CaAg2TeSe4 (space group Imma) by PET-OMAD-S (machine-learned potential) → bulk modulus K 60 GPa
Ca6AgGa5 (space group Cmmm) by MACE-MPA-0 (machine-learned potential) → bulk modulus K 34 GPa
TaW2S5Se (space group Cm) by rVV10 → bulk modulus K 56 GPa
CdHg4S2Se3 (space group Imm2) by GGA-PBEsol → bulk modulus K 55 GPa